{"compound": "isolated system of one neutral indium atom and one neutral tantalum atom", "system": "lowest electronic state found, head-on collision, by centre-of-mass energy", "method": "scalar-relativistic ωB97M-V", "remark": "not checked against measurements", "minimum interatomic separation R_min in a collision at 300 eV [Å]": 0.976, "minimum interatomic separation R_min in a collision at 1000 eV [Å]": 0.734, "minimum interatomic separation R_min in a collision at 3000 eV [Å]": 0.541}
{"compound": "isolated system of one neutral argon atom and one neutral scandium atom", "system": "lowest electronic state found, head-on collision, by centre-of-mass energy", "method": "scalar-relativistic CCSD(T)", "remark": "not checked against measurements", "minimum interatomic separation R_min in a collision at 1 eV [Å]": 2.299, "minimum interatomic separation R_min in a collision at 3 eV [Å]": 1.961, "minimum interatomic separation R_min in a collision at 10 eV [Å]": 1.628, "minimum interatomic separation R_min in a collision at 30 eV [Å]": 1.313, "minimum interatomic separation R_min in a collision at 100 eV [Å]": 0.968, "minimum interatomic separation R_min in a collision at 300 eV [Å]": 0.721}